Calculations on a Zn atom (with a share of the trapped electrons; neighbours O at 2.00, 2.07, 2.14 and 2.25 Å; nearest metal In at 2.65 Å; 2.74 Å from the defect) at interstitial H (charge -1; as a hydroxyl; nearest metals Ga at 2.4 Å, Ga at 2.6 Å, Ga at 2.6 Å, Zn at 2.7 Å and Zn at 2.8 Å) in amorphous In-Ga-Zn oxide (In:Ga:Zn = 1:1:4) with HSE06 on r2SCAN geometries (remark: such values missed their lab check; a learned potential made the glass; it may ionize in a larger cell; metals trap two of the electrons, and in HSE06 such forms are almost never as stable as charge +1; includes a lasting rearrangement of the glass) yield an electric quadrupole interaction constant C_Q(⁶⁷Zn) of -12.2 MHz and a quadrupolar asymmetry of 0.67.
Calculations on an O atom (bonded to 1 P at 1.63 Å and 1 Si at 1.64 Å with an angle of 135°; bonded to the added P; 5.6 Å into the amorphous SiO2 from the other interface) at a Si dangling bond (backed by three O) with P in place of the Si (charge 0; 5.9 Å into the amorphous SiO2 from the interface) in a stack of nitrided SiO2 on Si(001) with PBEsol ΔSCF on HSE06 geometries (remark: atoms' shifts narrowly missed their lab check; one small model of the interface) yield an O 1s XPS peak shift toward higher binding energy from the average position inside the amorphous SiO$_{2}$ before the defect is introduced of 0.07 eV, an O 1s initial-state shift with respect to the average binding energy in the interior of the amorphous SiO$_{2}$ without the defect of 0.41 eV and a screening contribution to the O 1s binding-energy shift with respect to the average inside the a-SiO$_{2}$ without the defect of -0.34 eV.
Calculations on the recoil ejection of O from the surface of bare anatase TiO2(101) (topmost O, bonded to 2 Ti atoms of the slab, initial velocity along the outward normal, 1.16 nm² supercell, T = 0 K) with r2SCAN molecular dynamics (remark: not checked against measurements) yield an estimated outward kinetic energy of the ejected O atom after a recoil of 9.947 eV of 0.39 eV and an estimated outward kinetic energy of the ejected O atom after a recoil of 12.21 eV of 2.90 eV.
With rev-vdW-DF2, we obtain for SiH4 adsorbed on Mo(321) precovered with 5.4 Si per nm² (1.11 nm² cell) (remark: an adsorbed state may be short-lived; it may split as it lands) a minimum bond length from adsorbed-species silicon to surface molybdenum of 2.58 angstrom, a minimum bond length from adsorbed-species hydrogen to surface molybdenum of 1.83 angstrom and a longest intra-adsorbate Si-H bond length of 1.76 angstrom.
With rev-vdW-DF2, we obtain for loss of one H atom from adsorbed CH$_{2}$CHCH to the surface, forming CHCHCH* and H*, on Al-terminated NiAl(100) (remark: this method missed its lab check) an activation energy from the adsorbed reactant of 0.88 eV.
With r2SCAN ΔSCF on r2SCAN+rVV10 geometries, we obtain for an F atom (bonded to C; one of 2 alike) of intact adsorbed CF2 on Ru(0001), with a full layer of H in fcc hollows (coverage 0.99 per nm²) (remark: not checked against measurements; at best metastable, as a reacted form is lower; a bond of the surface opens) a F 1s binding energy shift relative to F bonded to C in gas-phase CF$_{2}$ (work function of the adsorbate-free surface added) of -4.73 eV, a F 1s BE shift, initial-state part (adsorbate-free surface WF added, reference: F bonded to C in gas-phase CF$_{2}$) of -1.38 eV and a F 1s BE shift due to final-state effects, referenced to F bound to C in CF$_{2}$ vapor (WF of the adsorbate-free surface added to the BE) of -3.35 eV.
With HISS, we obtain for Ta on Hf's site in HfZrO4 (Pc) (net spin 0 μB at charge +1 and 1 μB at charge 0) (remark: such values missed their lab check) a structural relaxation energy of the q = +1 state from the atomic positions of the q = 0 state of 1.03 eV, a Huang–Rhys factor in charge state +1, starting from the geometry of charge state 0 of 18, an accepting-mode phonon energy ħΩ for charge state +1, along the +1/0 configuration coordinate of 52 meV, a structural relaxation energy of the q = 0 state from the atomic positions of the q = +1 state of 0.99 eV, a Huang–Rhys factor in charge state 0, starting from the geometry of charge state +1 of 17 and an accepting-mode phonon energy ħΩ for charge state 0, along the +1/0 configuration coordinate of 50 meV.
Calculations on an In atom (with a share of the trapped electrons; neighbours O at 2.10, 2.24, 2.28 and 2.46 Å; nearest metal Ga at 2.62 Å; 2.2 Å from the defect) at an O vacancy holding one H (charge -1; as H on metal; the missing O was bonded to 3 In and 1 Ga; nearest metals Ga at 1.8 Å, In at 2.2 Å, In at 2.4 Å, In at 2.5 Å and Ga at 3.4 Å) in In-Ga-Zn oxide (amorphous, 2:1:2 metal atomic ratio) with DFT-r2SCAN (remark: such values missed their lab check, which had only other elements; a learned potential made the glass; it may ionize in a larger cell; metals trap two of the electrons, and in HSE06 such forms are almost never as stable as charge +1) yield a ¹¹⁵In quadrupole coupling C_Q (eQV_zz/h) of -409 MHz and a quadrupolar asymmetry of 0.32.
With PW6B95-D3(BJ)//ωB97X-D3(BJ), we obtain for gaseous Mo(CH2CHCHCH2)2 an energy of the singlet state with respect to the triplet state of 13.1 kJ/mol.
With rev-vdW-DF2//r2SCAN+rVV10, we obtain for the reaction HCl(g) → HCl(surface, split or whole) on TiO$_{2}$-terminated tetragonal SrTiO$_{3}$ (001), originally clean, after adsorbing 14.9 HCl per square nanometre (1.21 nm² slab cell) (remark: not checked against measurements; a rebuilt layer, which a real surface needn't reach) a mean energy of reaction for building up this coverage from zero of -0.92 eV and a mean reaction energy between 9.9 nm⁻² and this coverage of -0.51 eV.
Calculations on the reaction O-H* + GaCl3 → O-GaCl2* + HCl (first ligand exchange) on α-cristobalite SiO2(101) with 4.9 single silanols per nm² (1.63 nm² cell) with HSE06-D3(BJ)//r2SCAN+rVV10 with a ωB97M-V cluster correction (remark: not checked against measurements) yield a reactant E$_{ad}$ (negative for exothermic adsorption) of -1.34 eV, an overall reaction energy ΔE (isolated reactants → isolated products) of -0.61 eV, a ΔE (separated reactants → adsorbed products, before desorption) of -0.95 eV and a volatile by-product desorption energy of 0.34 eV.
With r2SCAN+rVV10, we obtain for the short-circuited Rh/PbTiO$_{3}$/Rh heterostructure (tetragonal P4mm film, all layers (001)-oriented) (film 16 cation planes thick, bottom/top terminal layers TiO$_{2}$/PbO, fcc Rh electrodes adopting the film's in-plane lattice parameter, abrupt, single-domain) (remark: not checked against measurements; carriers spilled into the film in r2SCAN+rVV10, so barriers and fields reflect a pinned band edge, not the interface; such voltages were far off in lab checks, mostly with the wrong sign) an internal bias voltage at zero displacement field (top minus bottom electron barrier height) of 0.78 V.